Calculations on the oxygen vacancy near the interface between Al2O3 and In-terminated InP(001) (0.1 Å into the amorphous Al2O3 from interface 1, the upper cation-terminated (001) face of InP against Al2O3, total charge 0, reaction: the O vacancy + H2 → 2 H on its cations) with r2SCAN+rVV10 (remark: one path at one site in one model; the products have a lower arrangement; not checked against measurements) yield a reverse barrier of 1.01 eV and an energy difference between final and initial states, E_f − Ei of -0.10 eV.
Calculations on MgZnO2:Nb (Pmc2₁, No. 26) with Nb substituting for 3.12% of the Zn (6.6×10²⁰ cm⁻³) (ordered alloy supercell, periodic charge-neutral doping, pristine r2SCAN lattice constants, SOC not included) with LAK on r2SCAN geometries (remark: not checked against measurements) yield a minority-channel Nb d-level centroid in the conduction band, E − E_VBM of 5.60 eV, a minority-spin Nb d resonant band minimum in the conduction band relative to the VBM of 5.39 eV, an upper edge of the minority-spin Nb d resonance in the conduction band relative to the VBM of 5.90 eV, an occupancy of the minority-spin Nb d level in the conduction band of 0.0 % and a Nb-projected weight of the minority-spin Nb d level within the conduction band of 59 %.
Calculations on the band of the skeletal bend at C bonded to Ni and O (mixed with the skeletal bend at Ni bonded to three C and three Ru; 2 modes per cell) at the reacting site after the step Ni(CO)4 → Ni(CO)3* + CO* on clean (0001) surface of ruthenium (computational cell 1.0 nm² in area) with r2SCAN+rVV10 (remark: such values missed their lab check in r2SCAN+rVV10; the product may have lower forms) yield a mean harmonic wavenumber weighted by IR intensity of 370 cm⁻¹.
Calculations on the removal of one surface atom as InBr2(g) on bare InP(110) following bromine adsorption, 10.9 × 10¹⁴ cm⁻² Br added (periodic surface cell, 1.47 nm² in area) with HSE06//r2SCAN+rVV10 (remark: not checked against measurements; a rebuilt layer, which a real surface needn't reach; an upper bound) yield a ΔE_removal at the most favorable site found, with any ligands drawn from the surface of 2.30 eV.
Calculations on B on C's site next to Mg on Si's site in 4H-SiC [P63mc] (on the hexagonal site of C and the hexagonal site of Si, net spin 0 μB at charge +3 and 1 μB at charge +2, in a metastable form at charge +2) with HSE06 (remark: it has rearranged away from the named sites; the same atoms are lower as another defect; one charge is never the lowest (negative U)) yield a mass-weighted structural difference ΔQ = (Σ mi ΔR_i²)^½ between charge states +3 and +2 of 1.30 amu^½ Å and a max. atomic displacement, +3/+2 of 0.12 angstrom.
With r2SCAN + T-matrix and Boltzmann transport, we obtain for a Zn substitutional on Ga (Zn_Ga) in alpha-gallium oxide [No. 167] (defects with charge +1 and 2 unpaired electrons, no phonon scattering by free carriers, mean over crystal directions) (remark: this method missed its lab check on dopants that give free carriers; the defect's scattering is probably a little low; leaves out scattering by the defect's spin or reorientation; the change in the bonds probably reaches beyond the atoms calculated; sensitive to a small gap between the defect's levels) a concentration of defects at which the phonon thermal conductivity at 300 K falls by 10% of 1.5e+20 per cm³.
With optB88-vdW on rev-vdW-DF2 geometries, we obtain for an ordered monolayer of the thiol C8H18S (R-SH → RS* + ½ H2, R = octyl) on (111) face of bare aluminum (coverage 4.15 molecules nm⁻², 2 per surface cell) (remark: not checked against measurements; a thicker slab binds a little more weakly) a per-molecule reaction energy ΔEr (from the uncoated surface and gaseous reactant, ΔEr < 0 favorable) of -2.08 eV.
Calculations on the band of the bend of OH bonded to Si (mixed with the Si-O stretch of OH bonded to Si; motion of the slab's own bonds; 2 modes per cell) at the reacting site before the step O-H* + HfI4 → O-HfI3* + HI on α-cristobalite SiO2(101) slab bearing 4.9 single silanols (≡Si-OH) per square nanometer of surface (computational cell 1.6 nm² in area) with r2SCAN+rVV10 (remark: not checked against measurements) yield an IR intensity per cell from the dynamic dipole normal to the surface of 2.9 km/mol.
Calculations on a pair made of an Y substitutional on Zr and a W substitutional on Hf (Y_Zr–W_Hf) in HfZrO4 (HZO) [No. 7] (polar orthorhombic phase, Hf and Zr in alternate (001) planes, charge -1, spin 1, about C1 symmetry, nucleus: Zr with 7 O at 2.04 to 2.25 Å, 3.44 Å from the atom with the most spin) with PBEsol on HSE06 geometries yield a net spin within the atom's Voronoi cell of 0.010 electrons.
With binary-encounter-Bethe (BEB) theory on G0W0 levels//ωB97X-D3(BJ), we obtain for gaseous SiH2FI (name: fluoroiodosilane) (remark: not checked against measurements) a total electron ionization cross section at 12 eV of 0.588 Å², a total electron ionization cross section at 15 eV of 2.01 Å², a total electron ionization cross section at 20 eV of 4.27 Å², a total electron ionization cross section at 30 eV of 7.37 Å², a total electron ionization cross section at 50 eV of 9.49 Å² and a total electron ionization cross section at 70 eV of 9.75 Å².
With RPBE//r2SCAN+rVV10, we obtain for the reaction SiH3(NiPr2) → SiH3* + NiPr2* (dissociative adsorption) on AlN(10-10) clean surface (slab model with a 0.93 nm² lateral cell) (remark: not checked against measurements) a binding energy before reaction (negative if bound) of 0.23 eV, a reaction energy relative to the separated reactants of -0.37 eV and a reaction energy for the lowest-energy site found, from separated reactants to product of -1.10 eV.
Calculations on atomic I adsorbed on Ru/Si-terminated CsCl-type RuSi(110) precovered with 3.1 PF3 per nm² (slab area 0.97 × 10⁻¹⁴ cm² per cell) with rev-vdW-DF2 (remark: this method missed its lab check on clean surfaces) yield an adsorption energy (negative values indicate binding) of -2.64 eV and a weakening of adsorption relative to the clean surface (positive if weaker) of 0.09 eV.
Calculations on the F-43m ZnTe host with arsenic incorporated at 3.12% of the tellurium lattice positions (5.6×10²⁰ cm⁻³) (neutral dopant repeated periodically, cell clamped at the dopant-free r2SCAN+rVV10 lattice, SO coupling ignored) with r2SCAN (remark: not checked against measurements) yield a free-hole count per dopant of 1.
With r2SCAN, we obtain for a Ga atom (bonded to 4 O; 3.39 Å from the defect) at interstitial H (charge -1; as H on metal; nearest metals Ga at 1.7 Å, In at 1.9 Å, Ga at 3.0 Å, Ga at 3.3 Å and In at 3.3 Å) in amorphous In-Ga oxide (In:Ga = 1:2) (remark: such values missed their lab check; a learned potential made the glass; usually not the lowest form at this charge) a C_Q(⁷¹Ga) of 18.1 MHz and a quadrupolar asymmetry parameter ηQ of 0.38.
Calculations on the fourth transition state in the aqueous oxidation of the Ge-Sn bond of GeF3-SnH3 (a cluster model of GeSn) by HO2⁻ (3 further explicit waters, etchant at 1 mol/L, multistep oxidation; at this point: Sn-O forms, Ge-Sn breaks and Ge-O breaks) with B3LYP-D4/C-PCM yield a Ge–Sn(leaving group) distance of 2.820 angstrom and an unsigned wavenumber of the imaginary mode of 73 cm⁻¹.
With r2SCAN+rVV10, we obtain for the ligand transfer F* + TiCl4 → Cl* + TiFCl3, which hands Cl to a top Hf atom (originally bonded to 6 F; already with 2 Cl in place of as many F) on HfF4(100) (periodic surface cell, 1.52 nm² in area) (remark: other bonds change too; the saddle may be that of another motion) a Bader charge of the reacting Hf atom in the activated complex of 2.75 e, a Bader charge of the reacting F atom in the activated complex of -0.75 e, a Bader charge of the reacting Ti atom in the activated complex of 2.09 e and a Bader charge of the reacting Cl atom in the activated complex of -0.61 e.